Relaxed structures from a DFT study of interstitial N near the interface of SiO2 on Si3N4

They can include metastable forms and reference structures, such as a clean host or a free molecule. Learned potentials proposed many of the starting structures, and made any amorphous part.

A periodic cell (H11N82O75Si97, charge +1), relaxed in r2SCAN:
265
Lattice="11.3 0 0 0 11.3 0 0.0291 0.0511 25.4063" pbc="T T T"
O 6.287 10.137 0.127
Si 6.86 8.621 0.248
N 1.776 6.456 0.335
Si 3.199 9.713 0.29
O 10.498 10.586 0.32
O 8.949 5.927 0.377
N 10.7 7.859 0.434
Si 9.623 2.241 0.678
O 4.968 5.924 0.807
N 4.172 8.359 0.816
O 11.083 2.927 0.915
N 1.657 9.256 0.858
Si 1.152 1.997 1.058
Si 6.098 4.8 1.096
N 3.759 11.137 1.066
N 8.297 3.093 1.28
Si 3.463 3.821 1.329
Si 5.493 10.913 1.266
Si 9.989 6.613 1.409
N 6.251 1.041 1.602
O 2.547 2.529 1.686
N 5.071 3.512 1.736
N 9.251 0.861 1.824
N 6.617 7.964 1.833
Si 10.608 11.119 1.883
N 11.186 5.497 1.988
Si 1.51 6.122 1.956
Si 7.762 1.59 2.062
N 0.668 0.87 2.219
N 2.701 4.958 2.335
N 7.096 5.277 2.437
Si 5.018 8.417 2.371
Si 1.29 9.182 2.559
Si 5.508 2.151 2.721
Si 8.027 3.885 2.79
N 5.193 10.058 2.789
Si 7.386 6.921 2.949
N 9.141 7.104 2.903
H 10.257 9.042 2.939
N 10.969 9.76 2.85
Si 3.741 11.015 2.867
N 1.466 7.534 3.066
N 7.068 2.539 3.404
Si 10.972 4.604 3.44
H 3.62 6.879 3.463
N 2.373 10.173 3.495
N 4.294 1.258 3.626
N 0.87 3.419 3.741
N 9.484 3.836 3.723
N 4.396 7.483 3.688
Si 0.701 1.688 3.824
Si 2.374 4.237 3.849
H 9.707 1.832 4.054
N 10.455 1.275 4.435
Si 9.658 6.708 4.531
N 11.16 5.984 4.632
N 6.826 7.363 4.585
N 2.413 5.663 4.735
Si 1.338 6.913 4.715
N 1.948 1.131 4.903
N 3.425 3.515 4.993
Si 3.514 1.852 5.097
N 8.445 5.536 5.123
Si 1.888 10.702 5.079
H 7.414 2.443 5.179
Si 5.239 7.194 5.151
Si 9.033 3.995 5.439
N 0.322 10.39 5.655
Si 10.275 0.29 5.753
N 8.062 2.688 5.942
Si 7.789 6.827 5.923
N 9.271 7.759 5.85
Si 3.306 4.978 5.958
N 4.866 5.654 6.019
N 1.847 7.694 6.209
N 3.073 10.132 6.221
N 8.916 10.661 6.248
H 10.875 4.964 6.331
H 5.56 10.666 6.385
N 5.064 8.262 6.549
N 10.192 4.276 6.631
N 4.173 1.523 6.678
Si 3.353 8.514 6.785
Si 9.298 9.068 6.885
Si 4.29 11.118 6.942
N 10.733 0.846 7.286
N 2.28 5.166 7.376
Si 5.792 5.256 7.427
N 7.008 6.534 7.399
Si 0.359 10.63 7.356
Si 7.465 2.479 7.528
N 6.062 3.529 7.643
Si 1.826 6.791 7.736
N 7.697 9.146 7.733
Si 7.975 10.881 7.712
Si 6.333 8.117 7.837
N 6.799 0.858 7.906
N 10.766 9.28 7.946
N 1.633 0.203 8.125
Si 4.675 2.536 8.077
Si 10.257 3.798 8.232
N 0.591 3.158 8.27
N 3.168 7.685 8.323
Si 0.533 1.492 8.37
N 8.928 2.72 8.478
Si 1.965 4.062 8.633
N 4.224 10.828 8.675
N 4.898 5.523 8.846
N 3.274 3.087 8.884
N 0.591 6.954 8.953
N 8.898 11.147 9.142
Si 5.667 0.355 9.222
Si 0.246 8.61 9.298
Si 4.302 7.003 9.429
Si 2.608 10.963 9.403
Si 9.395 1.455 9.536
N 5.635 8.116 9.45
N 10.235 4.845 9.594
H 5.281 4.971 9.605
N 5.099 1.841 9.71
N 11.081 1.276 9.939
N 1.704 9.555 9.863
H 9.344 4.92 10.066
N 1.711 4.818 10.178
Si 0.256 5.74 10.207
N 6.481 10.617 10.264
Si 3.572 2.29 10.411
N 2.412 0.992 10.644
Si 8.061 11.147 10.618
Si 5.917 9.101 10.816
N 8.382 1.569 10.907
N 10.916 8.705 10.897
N 3.872 6.492 11.034
H 8.827 7.037 11.023
Si 0.663 0.848 11.311
Si 2.932 5.031 11.356
Si 1.19 9.231 11.462
N 3.653 3.467 11.733
N 11.199 6.278 11.845
Si 9.989 7.549 11.761
O 7.103 8.724 11.905
N 4.541 9.146 11.895
N 8.74 10.755 12.179
Si 3.796 7.642 12.313
N 0.972 10.702 12.268
Si 9.016 1.171 12.404
N 2.079 8.068 12.416
N 10.723 1.512 12.533
O 2.255 5.462 12.793
Si 1.177 6.676 12.938
O 5.595 4.735 12.972
Si 7.512 9.917 12.981
N 6.182 11.063 13.002
Si 4.535 3.515 13.253
N 9.609 8.172 13.31
Si 4.726 10.226 13.264
O 3.422 11.16 13.382
H 10.198 8.972 13.527
O 8.06 1.692 13.629
O 5.41 2.223 13.596
Si 1.868 10.904 13.691
N 4.662 7.062 13.772
Si 6.544 1.149 13.935
Si 6.007 5.967 13.946
O 7.464 6.746 13.934
Si 11.221 1.656 14.112
O 1.405 1.067 14.238
N 11.277 3.44 14.173
O 1.093 3.924 14.486
O 0.838 7.058 14.494
Si 8.438 7.939 14.534
O 3.589 3.673 14.648
N 7.621 9.452 14.647
O 1.535 9.708 14.719
N 4.912 9.581 14.874
Si 4.538 7.97 15.242
O 10.277 1.154 15.292
O 6.165 5.172 15.364
Si 1.533 8.227 15.411
O 6.46 0.553 15.455
Si 6.343 10.214 15.628
Si 2.355 3.42 15.654
O 3.038 7.792 15.797
O 9.167 7.775 15.965
O 5.63 7.433 16.346
O 2.255 1.977 16.386
O 10.738 3.365 16.657
O 1.754 4.542 16.69
Si 6.342 6.008 16.738
Si 10.256 1.831 16.774
O 0.785 8.396 16.822
O 10.586 5.862 16.909
O 8.749 1.731 17.235
O 6.2 10 17.241
Si 0.212 4.623 17.332
O 7.857 6.118 17.318
Si 9.331 6.824 17.259
Si 1.661 0.981 17.602
O 1.938 10.673 17.561
O 0.058 1.107 17.686
O 5.494 5.199 17.809
Si 1.186 9.313 18.107
O 4.713 2.841 18.384
Si 7.978 1.864 18.637
Si 5.877 10.795 18.627
O 6.87 0.738 18.722
O 7.287 3.323 18.698
O 9.669 7.533 18.683
O 4.425 0.204 18.773
Si 5.807 3.974 18.799
O 11.068 9.743 18.757
O 2.341 1.636 18.893
O 0.257 4.557 18.92
O 2.072 8.406 19.137
Si 3.926 1.685 19.21
Si 9.977 8.864 19.578
O 9.06 1.544 19.777
O 8.562 9.596 19.801
O 6.047 9.85 19.936
O 5.703 4.649 20.246
O 3.765 6.524 20.185
Si 2.417 7.416 20.4
Si 0.65 4.821 20.474
O 1.182 6.36 20.632
O 4.056 2.177 20.738
O 1.862 3.788 20.738
Si 7.368 9.843 20.885
Si 4.781 5.647 21.12
O 10.623 8.741 21.068
Si 8.956 0.988 21.3
O 10.623 4.489 21.371
O 7.648 11.328 21.521
O 10.233 0.058 21.623
Si 3.157 3.255 21.554
O 2.749 8.352 21.687
O 3.953 4.585 22.033
O 5.724 6.612 21.973
O 7.279 8.709 22.033
O 8.919 2.378 22.128
Si 10.837 9.958 22.157
O 1.115 10.261 22.383
Si 10.017 3.506 22.546
O 2.655 2.425 22.816
Si 6.791 7.4 22.888
O 11.269 2.625 23.041
Si 2.151 9.153 22.952
O 8.048 6.435 23.258
O 10.108 9.455 23.501
Si 1.404 2.899 23.695
O 1.441 4.586 23.74
O 9.325 4.305 23.771
O 1.22 8.111 23.779
O 3.658 6.539 24.006
O 3.211 9.755 24.036
N 6.101 7.772 24.406
Si 8.294 5.35 24.457
Si 2.525 5.485 24.574
H 9.517 1.788 24.723
O 1.524 1.838 24.914
O 6.881 4.753 25.028
Si 4.684 7.16 25.139
Si 9.947 9.265 25.094
O 3.343 4.221 25.183
Si 1.051 7.972 25.376
O 8.429 8.885 25.356

A periodic cell (H11N82O75Si97, charge +1), relaxed in r2SCAN:
265
Lattice="11.3 0 0 0 11.3 0 0.0291 0.0511 25.4063" pbc="T T T"
O 6.303 10.142 0.131
Si 6.877 8.624 0.238
N 1.798 6.466 0.329
Si 3.215 9.73 0.299
O 10.517 10.588 0.309
O 8.979 5.914 0.382
N 10.723 7.862 0.423
Si 9.637 2.246 0.664
O 4.989 5.931 0.794
N 4.19 8.366 0.807
O 11.089 2.939 0.921
N 1.676 9.264 0.865
Si 1.16 2.009 1.048
Si 6.116 4.804 1.078
N 3.775 11.146 1.084
N 8.306 3.091 1.265
Si 3.478 3.826 1.318
Si 5.508 10.911 1.272
Si 10.013 6.618 1.404
N 6.262 1.04 1.603
O 2.557 2.537 1.675
N 5.087 3.515 1.724
N 9.265 0.863 1.814
N 6.633 7.966 1.829
Si 1.531 6.129 1.948
Si 10.624 11.121 1.87
N 11.207 5.506 1.989
Si 7.775 1.589 2.051
N 0.678 0.879 2.211
N 2.72 4.963 2.331
N 7.109 5.278 2.429
Si 5.032 8.414 2.365
Si 1.304 9.187 2.56
Si 5.52 2.156 2.717
Si 8.038 3.884 2.77
N 10.982 9.766 2.845
N 5.207 10.053 2.795
Si 7.401 6.92 2.938
N 9.154 7.098 2.908
H 10.268 9.05 2.936
Si 3.758 11.017 2.877
N 1.48 7.538 3.065
N 7.083 2.543 3.395
Si 10.983 4.614 3.437
H 3.639 6.867 3.452
N 2.385 10.176 3.499
N 4.308 1.262 3.63
N 0.878 3.424 3.738
N 9.487 3.853 3.715
N 4.412 7.473 3.681
Si 0.707 1.693 3.817
Si 2.385 4.239 3.842
H 9.7 1.784 4.015
N 10.461 1.28 4.436
Si 9.67 6.717 4.54
N 11.169 5.988 4.638
N 6.837 7.332 4.59
N 2.422 5.663 4.732
Si 1.349 6.915 4.71
N 1.952 1.135 4.9
N 3.432 3.515 4.99
Si 3.521 1.852 5.099
Si 1.891 10.706 5.079
H 7.402 2.44 5.18
N 8.473 5.537 5.169
Si 5.241 7.177 5.151
Si 9.037 3.97 5.426
N 0.325 10.386 5.653
Si 10.278 0.287 5.751
N 8.051 2.684 5.941
Si 7.796 6.833 5.946
N 9.27 7.77 5.854
Si 3.305 4.972 5.959
N 4.866 5.65 6.028
N 1.85 7.694 6.205
N 3.074 10.133 6.222
H 10.902 4.923 6.31
N 8.913 10.666 6.254
H 5.551 10.655 6.409
N 5.061 8.251 6.549
N 10.21 4.242 6.612
N 4.171 1.524 6.683
Si 3.347 8.517 6.783
Si 9.296 9.077 6.895
Si 4.28 11.121 6.959
N 10.74 0.844 7.277
N 2.275 5.16 7.373
Si 5.789 5.257 7.443
N 7.003 6.539 7.415
Si 0.361 10.626 7.356
Si 7.458 2.476 7.533
N 6.057 3.531 7.65
Si 1.822 6.786 7.731
N 7.689 9.149 7.735
Si 7.968 10.885 7.723
N 6.79 0.86 7.909
Si 6.328 8.121 7.862
N 10.762 9.281 7.946
N 1.633 0.194 8.132
Si 4.667 2.538 8.088
Si 10.246 3.79 8.23
N 0.581 3.155 8.268
N 3.164 7.685 8.319
Si 0.53 1.482 8.377
N 8.923 2.711 8.478
Si 1.958 4.061 8.637
N 4.214 10.831 8.687
N 3.263 3.083 8.889
N 4.891 5.53 8.857
N 0.584 6.944 8.938
Si 5.657 0.36 9.232
N 8.881 11.148 9.154
Si 0.241 8.6 9.295
Si 4.288 7.006 9.446
Si 2.597 10.959 9.424
N 5.612 8.131 9.467
Si 9.393 1.452 9.553
N 10.209 4.862 9.568
H 5.26 4.971 9.619
N 5.092 1.848 9.714
N 11.079 1.256 9.929
N 1.695 9.537 9.867
H 9.348 4.851 10.098
N 1.693 4.815 10.177
Si 0.237 5.738 10.199
N 6.466 10.626 10.275
Si 3.565 2.29 10.426
Si 8.048 11.157 10.642
N 2.404 0.989 10.658
Si 5.862 9.128 10.842
N 8.401 1.567 10.929
N 10.904 8.673 10.887
N 3.841 6.497 11.041
H 8.782 7.046 11.043
Si 0.634 0.843 11.334
Si 2.91 5.026 11.367
Si 1.173 9.208 11.473
N 3.66 3.479 11.733
N 11.16 6.257 11.837
Si 9.957 7.545 11.77
O 7.038 8.736 11.929
N 4.462 9.181 11.904
N 8.703 10.751 12.2
Si 3.757 7.649 12.325
N 0.93 10.68 12.258
Si 9.051 1.169 12.435
N 2.029 8.019 12.423
N 10.751 1.586 12.506
O 2.215 5.414 12.804
O 5.63 4.767 12.926
Si 1.132 6.62 12.963
Si 7.44 9.943 12.991
N 6.096 11.077 13.011
Si 4.567 3.56 13.249
N 9.619 8.184 13.317
Si 4.618 10.262 13.303
H 10.197 8.998 13.507
O 3.273 11.147 13.49
O 8.041 1.66 13.628
O 5.414 2.252 13.584
N 4.657 7.07 13.757
Si 1.695 10.845 13.771
Si 6.519 1.155 13.939
Si 6.023 5.993 13.918
O 7.471 6.78 13.901
Si 11.293 2.033 14.036
N 0.055 3.882 14.034
O 1.286 3.227 14.297
O 1.016 0.811 14.46
O 0.812 6.957 14.525
Si 8.431 7.969 14.529
N 7.585 9.468 14.646
O 3.679 3.776 14.663
O 1.444 9.561 14.705
N 4.866 9.58 14.89
O 10.201 1.987 15.206
Si 4.517 7.958 15.241
O 6.202 5.191 15.326
Si 1.503 8.123 15.444
O 6.414 0.557 15.458
Si 2.417 3.4 15.603
Si 6.304 10.218 15.633
O 3.027 7.72 15.791
O 9.146 7.796 15.963
O 2.449 1.929 16.289
O 5.617 7.427 16.337
O 1.641 4.476 16.543
Si 6.338 6.004 16.718
Si 10.268 1.938 16.808
O 10.521 5.816 16.844
O 0.808 8.289 16.883
O 8.78 1.551 17.217
Si 9.319 6.824 17.241
O 6.182 9.992 17.244
O 0.125 0.926 17.276
O 7.835 6.141 17.329
Si 1.724 0.9 17.418
O 10.688 3.352 17.421
Si 0.237 4.707 17.423
O 2.022 10.585 17.507
O 5.481 5.155 17.753
Si 1.232 9.273 18.114
O 4.693 2.814 18.357
Si 7.987 1.81 18.589
O 7.292 3.275 18.594
Si 5.856 10.784 18.631
O 6.846 0.724 18.743
Si 5.814 3.93 18.74
O 9.688 7.543 18.658
O 4.398 0.179 18.762
O 2.287 1.596 18.764
O 11.115 9.744 18.751
O 0.552 5.092 18.938
Si 3.863 1.662 19.147
O 2.095 8.392 19.193
Si 9.998 8.876 19.55
O 9.065 1.533 19.75
O 8.579 9.607 19.779
O 6.049 9.841 19.939
O 5.737 4.622 20.188
O 3.835 6.557 20.208
Si 0.74 4.973 20.538
Si 2.509 7.47 20.485
O 3.973 2.14 20.681
O 1.856 3.815 20.73
O 1.319 6.444 20.95
Si 7.385 9.851 20.867
Si 4.84 5.619 21.092
O 10.626 8.754 21.053
Si 8.969 1.001 21.278
O 10.659 4.544 21.326
Si 3.152 3.252 21.521
O 7.667 11.333 21.513
O 10.244 0.073 21.625
O 2.893 8.466 21.714
O 3.997 4.556 21.99
O 5.799 6.548 21.974
O 7.295 8.711 22.016
O 8.948 2.412 22.079
Si 10.849 9.966 22.14
O 1.126 10.277 22.373
Si 10.045 3.544 22.491
O 2.672 2.443 22.808
Si 6.825 7.402 22.874
O 11.287 2.656 23.002
Si 2.195 9.212 22.957
O 8.1 6.475 23.276
O 10.129 9.452 23.49
Si 1.414 2.916 23.674
O 9.352 4.323 23.737
O 1.454 4.601 23.734
O 1.279 8.144 23.776
O 3.679 6.543 23.992
O 3.23 9.827 24.056
Si 8.329 5.361 24.445
N 6.12 7.781 24.393
Si 2.543 5.495 24.561
H 9.543 1.796 24.706
O 1.518 1.857 24.9
O 6.91 4.766 25.017
Si 4.704 7.167 25.123
Si 9.966 9.267 25.079
O 3.359 4.232 25.176
Si 1.077 7.985 25.366
O 8.449 8.889 25.363

A periodic cell (H11N82O75Si97, charge +1), relaxed in r2SCAN:
265
Lattice="11.3 0 0 0 11.3 0 0.0291 0.0511 25.4063" pbc="T T T"
O 6.305 10.134 0.112
Si 6.864 8.61 0.231
N 1.791 6.469 0.334
Si 3.209 9.72 0.266
O 10.495 10.587 0.323
O 8.946 5.938 0.397
N 10.711 7.867 0.442
Si 9.642 2.256 0.681
O 4.964 5.939 0.833
N 4.183 8.369 0.814
N 1.669 9.268 0.847
O 11.095 2.948 0.935
N 3.779 11.144 1.043
Si 1.16 2.01 1.055
Si 6.095 4.817 1.118
Si 5.514 10.921 1.243
N 8.313 3.1 1.284
Si 3.473 3.826 1.324
Si 10.003 6.621 1.412
N 6.27 1.05 1.59
O 2.556 2.535 1.685
N 5.079 3.522 1.748
N 9.272 0.874 1.841
N 6.632 7.967 1.835
Si 10.623 11.125 1.879
N 11.204 5.516 1.997
Si 1.531 6.138 1.953
Si 7.779 1.594 2.061
N 0.679 0.883 2.221
N 2.712 4.965 2.332
Si 5.034 8.429 2.367
N 7.103 5.281 2.462
Si 1.312 9.196 2.547
Si 5.528 2.158 2.716
Si 8.039 3.886 2.789
N 5.215 10.073 2.772
Si 3.763 11.03 2.841
Si 7.407 6.929 2.949
N 9.159 7.098 2.927
H 10.281 9.046 2.926
N 10.989 9.77 2.852
N 1.495 7.551 3.062
N 7.088 2.539 3.412
Si 10.992 4.627 3.445
H 3.662 6.896 3.499
N 2.397 10.192 3.474
N 4.313 1.267 3.612
N 9.495 3.868 3.728
N 4.436 7.51 3.712
Si 0.726 1.705 3.821
N 0.887 3.439 3.755
Si 2.395 4.256 3.849
H 9.713 1.776 4.02
N 10.482 1.291 4.451
N 11.196 6.007 4.649
Si 9.694 6.734 4.558
N 6.874 7.336 4.605
N 2.455 5.689 4.727
Si 1.378 6.939 4.711
N 1.979 1.152 4.898
N 3.455 3.536 4.989
Si 3.551 1.871 5.084
Si 1.941 10.72 5.061
H 7.449 2.42 5.244
N 8.522 5.545 5.23
Si 5.282 7.21 5.174
Si 9.077 3.969 5.441
N 0.371 10.394 5.639
Si 10.317 0.292 5.76
N 9.292 7.806 5.862
N 8.124 2.671 5.979
Si 3.346 5.001 5.951
N 4.905 5.679 6.044
Si 7.83 6.853 5.969
N 1.891 7.728 6.2
N 3.156 10.153 6.177
H 5.676 10.713 6.237
H 10.957 4.904 6.326
N 8.968 10.698 6.337
N 4.258 1.54 6.644
N 10.277 4.203 6.612
N 5.126 8.29 6.574
Si 3.403 8.543 6.777
Si 9.332 9.092 6.926
Si 4.422 11.126 6.861
N 10.818 0.853 7.271
Si 0.43 10.625 7.338
N 2.302 5.192 7.353
N 7.045 6.582 7.443
Si 5.841 5.288 7.458
Si 7.541 2.479 7.58
N 6.139 3.563 7.642
Si 1.855 6.822 7.727
N 7.766 9.182 7.83
N 6.885 0.861 7.928
Si 6.38 8.165 7.908
N 10.797 9.321 7.949
Si 8.081 10.913 7.85
Si 4.735 2.569 8.04
N 1.721 0.188 8.079
Si 10.293 3.78 8.243
N 0.636 3.155 8.272
N 3.207 7.708 8.312
Si 0.614 1.476 8.364
N 9.001 2.683 8.557
Si 2.011 4.095 8.617
N 4.362 10.801 8.586
N 3.325 3.118 8.846
N 4.946 5.569 8.871
N 0.595 6.987 8.91
Si 5.738 0.383 9.216
Si 0.273 8.635 9.295
Si 2.744 10.9 9.313
N 8.923 11.234 9.343
N 10.229 4.891 9.535
Si 4.325 7.042 9.46
N 5.644 8.187 9.509
N 5.189 1.892 9.646
H 5.293 5.002 9.637
Si 9.531 1.509 9.732
N 1.75 9.551 9.837
N 11.229 1.225 9.934
N 1.708 4.881 10.111
H 9.378 4.855 10.078
Si 0.241 5.782 10.167
Si 3.678 2.316 10.37
N 6.504 10.727 10.371
N 2.692 0.882 10.514
Si 8.085 11.285 10.83
N 10.908 8.752 10.871
Si 5.864 9.203 10.889
N 3.839 6.511 11.033
H 8.773 7.153 10.961
Si 1.086 0.965 11.229
N 8.626 1.687 11.162
Si 2.889 5.04 11.327
Si 1.177 9.283 11.446
N 3.644 3.5 11.672
Si 9.934 7.617 11.734
N 11.122 6.309 11.785
N 4.431 9.179 11.92
O 7.027 8.835 11.993
N 0.924 2.354 12.11
N 0.938 10.791 12.179
Si 3.722 7.645 12.323
N 2.001 8.065 12.412
N 8.544 10.942 12.485
O 2.16 5.445 12.738
Si 8.686 1.34 12.817
Si 1.089 6.657 12.905
O 5.494 4.661 13.052
Si 7.287 10.008 13.128
N 5.91 11.089 13.096
Si 4.298 3.562 13.323
N 9.51 8.216 13.288
Si 4.478 10.214 13.356
O 7.445 1.972 13.63
Si 0.44 2.184 13.641
H 10.129 8.97 13.576
O 3.145 11.093 13.569
O 9.995 2.016 13.726
O 4.874 2.139 13.773
N 4.572 7.038 13.772
Si 1.556 10.846 13.761
O 7.367 6.748 13.869
Si 5.925 5.943 13.956
Si 6.106 1.176 14.067
O 0.862 0.829 14.435
O 0.686 6.945 14.46
Si 8.315 7.947 14.502
O 0.764 3.384 14.628
O 3.32 3.897 14.623
O 1.187 9.555 14.641
N 7.425 9.424 14.725
N 9.61 1.247 14.935
N 4.724 9.532 14.94
Si 4.372 7.91 15.259
O 6.143 5.198 15.385
Si 1.329 8.123 15.402
O 6.194 0.514 15.555
Si 2.084 3.439 15.595
O 2.852 7.721 15.738
Si 6.145 10.163 15.715
O 9.054 7.768 15.923
O 2.348 1.955 16.254
O 5.431 7.394 16.395
Si 10.062 1.852 16.537
O 1.514 4.48 16.729
O 10.344 3.412 16.752
Si 6.225 6.013 16.775
O 0.655 8.326 16.845
O 10.436 5.895 16.919
O 11.306 1.077 17.205
O 8.675 1.455 17.227
Si 11.283 4.596 17.336
Si 9.206 6.873 17.259
O 6.058 9.934 17.322
Si 1.605 0.962 17.359
O 7.714 6.214 17.387
O 1.87 10.635 17.42
O 5.394 5.129 17.794
Si 1.125 9.315 18.059
O 4.631 2.766 18.355
Si 7.905 1.77 18.599
O 7.221 3.244 18.587
O 2.184 1.587 18.738
O 9.576 7.615 18.66
O 11.034 9.793 18.748
Si 5.751 10.762 18.694
O 4.288 0.144 18.806
O 6.75 0.698 18.786
Si 5.738 3.888 18.754
O 0.055 4.579 18.938
Si 3.754 1.643 19.134
O 2.034 8.428 19.102
Si 9.921 8.928 19.556
O 8.971 1.529 19.779
O 8.508 9.66 19.811
O 5.964 9.836 20.014
O 5.658 4.582 20.207
O 3.751 6.539 20.151
Si 0.547 4.848 20.448
Si 2.386 7.421 20.352
O 1.149 6.368 20.587
O 3.864 2.143 20.663
O 1.735 3.785 20.712
Si 7.319 9.853 20.911
O 10.572 8.778 21.047
Si 4.752 5.617 21.064
Si 8.899 0.995 21.307
O 10.56 4.544 21.421
Si 3.047 3.258 21.494
O 10.195 0.085 21.641
O 7.604 11.325 21.578
O 2.713 8.347 21.658
O 3.871 4.581 21.959
O 5.716 6.548 21.955
O 7.261 8.682 22.033
O 8.881 2.392 22.132
Si 10.808 9.979 22.142
O 1.091 10.265 22.377
Si 9.976 3.518 22.556
O 2.608 2.45 22.798
Si 6.77 7.365 22.865
Si 2.132 9.152 22.924
O 11.23 2.638 23.053
O 8.035 6.417 23.265
O 10.104 9.458 23.499
Si 1.369 2.911 23.689
O 9.303 4.284 23.82
O 1.416 4.593 23.77
O 1.215 8.111 23.772
O 3.663 6.532 24.005
O 3.204 9.746 24.015
N 6.099 7.755 24.399
Si 8.286 5.353 24.475
Si 2.525 5.484 24.57
H 9.542 1.78 24.735
O 1.511 1.847 24.911
O 6.874 4.765 25.059
Si 4.682 7.157 25.139
Si 9.949 9.266 25.086
O 3.355 4.228 25.182
Si 1.058 7.98 25.368
O 8.437 8.87 25.362
